First-principles data

Within MACE-MPA-0 (machine-learned potential), ZnAl4As4Te in R3m is found to have an elastic stiffness constant C44 of 25.54 GPa, a Poisson's ratio (Hill) of 0.318, a longitudinal acoustic velocity (polycrystalline average) of 5.241 km s⁻¹, a shear sound speed (polycrystalline) of 2.706 km s⁻¹ and a Θ_D (elastic) of 310.7 K. Ba3ZnS4 in R-3c was studied in MACE-MPA-0 (machine-learned potential), where its elastic stiffness constant C44 equals 18.96 GPa, its Poisson's ratio (Hill) equals 0.266, its longitudinal acoustic velocity (polycrystalline average) equals 3.924 km s⁻¹, its shear sound speed (polycrystalline) equals 2.216 km s⁻¹ and its Θ_D (elastic) equals 236.4 K. Within MACE-MPA-0 (machine-learned potential), rhombohedral Al1 In1 O3 in No. 161 (at the lattice parameters of BiAlO₃) is found to have an elastic stiffness constant C44 of 50.79 GPa, a Poisson's ratio (Hill) of 0.253, a longitudinal acoustic velocity (polycrystalline average) of 5.913 km s⁻¹, a shear sound speed (polycrystalline) of 3.402 km s⁻¹ and a Θ_D (elastic) of 496.7 K. tetragonal Co3 Ni1 Pd2 Pt2 in No. 115 was studied in MACE-MPA-0 (machine-learned potential), where its elastic stiffness constant C44 equals 125.7 GPa, its Poisson's ratio (Hill) equals 0.305, its longitudinal acoustic velocity (polycrystalline average) equals 5.049 km s⁻¹, its shear sound speed (polycrystalline) equals 2.675 km s⁻¹ and its Θ_D (elastic) equals 374.3 K.